## Al₂GaIn₃Sb₃As₃ (space group No. 6), m/n superlattice, m = 2, n = 2
PBEsol results
average distance from Sb to its 4 nearest neighbors: 2.730 Å
average distance from As to its 4 nearest neighbors: 2.572 Å

## Al₂In₂SbAsP₂ (space group No. 25), m/n superlattice, m = 1, n = 1
PBEsol results
average distance from Sb to its 4 nearest neighbors: 2.691 Å